Computed values

CuYSe2 in C2/m
functional: r2SCAN
me*: 0.91 m_e

ZrSr2O2Se2 in I4/mmm
functional: PBEsol
refractive index at a wavelength of 193 nm: 2.233
k at 193 nm: 1.829
n∞ (orientational average): 2.541

InSb3STe5 in Cm
functional: rVV10
arithmetic mean of the Voigt and Reuss shear moduli: 14.86 GPa
VRH Young's modulus: 38.45 GPa
isotropic Poisson ratio (VRH): 0.294

NbGeO4 in Cmmm, under biaxial strain of +1% in the (001) plane
functional: BEEF-vdW
atomic volume: 11.1 Å³ per atom

SnPb3S2Se2 in Pmm2, uniaxial strain ε = +0.5% along [100]
functional: r2SCAN
computed energy band gap: 0.25 eV

CsCl-type LaMg
functional: r2SCAN
E_f: -0.13 eV atom⁻¹
experiment: formation enthalpy = -5.7 kcal/mol (298 K)

Mg2YAl in Fm-3m
functional: WC
atomic volume: 21.6 Å³ per atom

Co3CeB2 in P6/mmm, (0001) in-plane biaxial strain of +3%, no out-of-plane cell relaxation
functional: PBEsol+SOC
electronic density of states near the Fermi level (within about 0.2 eV): 0.761 states/eV per atom

Eu2STe in P4/mmm
functional: PBEsol
E_f: -1.86 eV atom⁻¹

Pd4Mo in I4/mmm
functional: PET-MAD-S 1.6 (machine-learned potential)
wavenumber of the lowest-lying optical phonon at the Brillouin zone centre (negative if imaginary): 72.27 cm⁻¹

Bi2Ag2Pb2Se3S3 in Pm
functional: MACE-MPA-0 (machine-learned potential)
bulk modulus B: 27 GPa

Ni4PdCo in C2/m
functional: HSE06
remark: doubtful: it includes the strain energy of another functional's geometry
E_f: -0.14 eV atom⁻¹